First-principles data

Sn3CdPb2S6 (space group No. 12)
functional: vdW-DF3-opt2
calculated energy gap: 0.34 eV

ordered In0.5Al0.5Sb (space group No. 160)
functional: DFT-HSE06
calculated energy gap: 1.03 eV

stannite Cu2CdGeSe4 (space group I-42m), -3.6% biaxial strain in the (001) plane, other dimensions held
functional: evGW0@r2SCAN
calculated energy gap: 0.77 eV
measured: unstrained Cu2CdGeSe4 (α, stannite type, I-42m): band gap 1.2 eV

Ge11C5 (space group No. 156)
functional: DFT-r2SCAN
calculated energy gap: 0.00 eV